Simulation summary

BaZrTeO6 (space group P312, #149)
functional: DFT (r2SCAN)
electronic permittivity by r2SCAN: 3.38

LiNpO4 (space group Cmmm, #65)
functional: DFT (r2SCAN)
electronic permittivity by r2SCAN: 5.73

potassium strontium vanadate (KSrVO4) (space group Pnma, #62)
functional: DFT (r2SCAN)
electronic permittivity by r2SCAN: 3.17

TlGaF4 (space group Pnma, #62)
functional: DFT (r2SCAN)
electronic permittivity by r2SCAN: 2.94

Tl3VSe4 (space group I-43m, #217)
functional: DFT (r2SCAN)
electronic permittivity by r2SCAN: 8.61

beta-zinc molybdate
functional: DFT (r2SCAN)
electronic permittivity by r2SCAN: 5.46

Ba2BiInO6 (space group R-3)
functional: DFT (r2SCAN)
electronic permittivity by r2SCAN: 5.53

CdI (space group C2/m)
functional: DFT (r2SCAN)
electronic permittivity by r2SCAN: 5.12

KB3Cl3 (space group R-3)
functional: DFT (r2SCAN)
electronic permittivity by r2SCAN: 2.49

matlockite-type lead fluorobromide
functional: DFT (r2SCAN)
electronic permittivity by r2SCAN: 4.82

zinc sulfate (ZnSO4) (space group Cmcm, #63)
functional: DFT (r2SCAN)
electronic permittivity by r2SCAN: 2.93

Li2PbZnO4 (space group I-4, #82)
functional: DFT (r2SCAN)
electronic permittivity by r2SCAN: 4.39